DFT results

DFT-HSE06 run on polar orthorhombic (Pca21) ZrO2 with Be on 6.25% of the cation sites and compensating vacancies on 3.12% of the O sites, stress-free, one quasi-random Zr30Be2O62 cell (remark: not checked against measurements) finished: mean optical dielectric constant = 4.50